Crystal & System & Functional & Remark & Initial-state contribution to the Zn 1s binding energy shift from the average over Zn atoms in the defect-free film [eV] & Initial-state ΔBE(Zn 1s) vs. the same atom without the defect [eV] \\
\hline
InGaZnO4 (amorphous) & Zn atom (bonded to 4 O; 3.93 Å from the defect) at an O vacancy (charge 0; the missing O was bonded to 1 In and 3 Zn; nearest metals In at 1.5 Å, Zn at 2.0 Å, Zn at 2.1 Å, Zn at 2.2 Å and Ga at 3.9 Å) & r2SCAN meta-GGA & not checked against measurements; a learned potential made the glass; with the core hole its sign may differ & 0.14 & 0.33 \\